Calculated properties

Formula	Symmetry	System	Theory	Remark	Result	measured
beta-V<sub>4</sub>As<sub>3</sub> (001)	-	outermost layer As, subsurface V and As	DFT (r2SCAN)	-	E<sub>vac</sub> − E<sub>F</sub> 4.43 eV	-
Ge1 Ni2 Sr1 (10-11)	P6<sub>3</sub>/mmc, #194	outermost layer half a plane of Ge, subsurface Ni	DFT (r2SCAN)	-	tensile surface stress τ averaged over in-plane directions 0.5 N/m	-
Rh2O3(II)-type In<sub>2</sub>O<sub>3</sub> (010)	-	outermost layer O, subsurface 2 O	DFT (r2SCAN)	-	outward shift δz of outer O atoms with respect to mid-slab -0.05 Å	-
C<sub>2</sub>H<sub>10</sub>CdCl<sub>4</sub>N<sub>2</sub> (001)	P2<sub>1</sub>/c, #14	outermost layer HCl, subsurface H, from the bulk band edges	r²SCAN+rVV10	-	CBM depth below vacuum 3.15 eV	-
cubic perovskite SrHfO<sub>3</sub> (100)	-	outermost layer HfO<sub>2</sub>, subsurface SrO, from the bulk band edges	hybrid DFT (HSE06)	-	ionisation energy 5.78 eV	-
Ag1 Ca2 Pd2 (101)	Immm, #71	outermost layer half a plane of Ag, subsurface Ca	DFT (r2SCAN)	-	outward shift δz of outer Ag atoms with respect to mid-slab -0.22 Å	-
O4 Pb1 U1	Pbcm, #57	Cl substitutional on O, site 8e at 0.3 0.09 0.58	hybrid DFT (HSE06)	-	donor level (+1/0) above E<sub>v</sub> 1.65 eV; donor level (+1/0) below E<sub>c</sub> 1.49 eV	-
AgBi3O2(PO4)2	P1	F on O's site, site 1a at 0.82 0.35 0.01, in equilibrium with the phases into which the crystal would decompose	r²SCAN with HSE06 band edges	-	energy of formation for net charge +1 with the electron chemical potential at the VBM -0.90 eV; energy of formation for net charge 0 with the electron chemical potential at the VBM 1.82 eV; energy of formation for net charge -1 with the electron chemical potential at the VBM 5.07 eV	-
Au	Fm-3m	Sn migration by the vacancy mechanism, fcc, on Au's site, paired with a vacancy of Au	DFT (r2SCAN)	-	ΔE<sub>m</sub> for 3D migration 0.52 eV; highest transition-state energy among solute hops 0.35 eV; Q<sub>d</sub> 0.75 eV; formation energy of a vacancy 0.46 eV; E<sub>b</sub>(sol–vac) (attraction positive) 0.23 eV	Au (Fm-3m): activation energy of diffusion = 143 kJ/mol (for Sn, tracer diffusion)
cubic Laves phase GdIr<sub>2</sub> (111)	-	outermost layer Ir, subsurface Gd and, on the other side, outermost layer Gd, subsurface 3 Ir	DFT (r2SCAN)	-	mean E<sub>surf</sub> 2.10 J/m²; mean surface stress (f<sub>xx</sub> + f<sub>yy</sub>)/2 (tension positive) 3.4 N/m	-
CuAu-type InGaAs<sub>2</sub>	-	Si substitutional on Ga, in the growth that favours it most	r²SCAN+rVV10 with HSE06 band edges	-	energy of defect formation with the Fermi level at the gap centre 0.16 eV	-
Ag2 Se2 Sn1 Te1	Cmc2<sub>1</sub>, #36	vanadium substitutional on Sn	r²SCAN+rVV10 with HSE06 band edges	-	unpaired electron number in the q = 0 state 1; unpaired electron number in the q = -1 state 2	-
Al1 As1	-	aluminum–arsenic divacancy (Vac<sub>Al</sub>–Vac<sub>As</sub>)	hybrid DFT (HSE06)	v_Al can rearrange into a lower defect	pair binding energy (> 0 is attractive) for (Vac<sub>Al</sub>–Vac<sub>As</sub>)[+2] formed from Vac<sub>Al</sub>[0] + Vac<sub>As</sub>[+2] 2.25 eV; pair binding energy (> 0 is attractive) for (Vac<sub>Al</sub>–Vac<sub>As</sub>)[+1] formed from Vac<sub>Al</sub>[0] + Vac<sub>As</sub>[+1] 2.23 eV; pair binding energy (> 0 is attractive) for (Vac<sub>Al</sub>–Vac<sub>As</sub>)[0] formed from Vac<sub>Al</sub>[-1] + Vac<sub>As</sub>[+1] 2.42 eV; pair binding energy (> 0 is attractive) for (Vac<sub>Al</sub>–Vac<sub>As</sub>)[-2] formed from Vac<sub>Al</sub>[-3] + Vac<sub>As</sub>[+1] 2.45 eV	-
beta-Si<sub>3</sub>N<sub>4</sub>	-	O-O pair (O<sub>i</sub>–O<sub>i</sub>)	DFT (r2SCAN)	O_i–O_i can rearrange into a lower defect	metastable triple acceptor level (-2/-3) above E<sub>v</sub> 4.09 eV	-
Cr1 Pt1 Ti2 (100)	P4/mmm, #123	outermost layer 2 Ti, subsurface CrPt and, on the other side, outermost layer CrPt, subsurface 2 Ti	DFT (r2SCAN)	-	mean E<sub>surf</sub> 2.28 J/m²; mean surface stress (f<sub>xx</sub> + f<sub>yy</sub>)/2 (tension positive) 2.4 N/m	-
In1 P1	-	Be-Se pair (Be<sub>In</sub>–Se<sub>P</sub>)	DFT (r2SCAN)	-	ΔE relative to the closest pair (lowest found, q = 0, d = 4.9 Å) 0.16 eV	-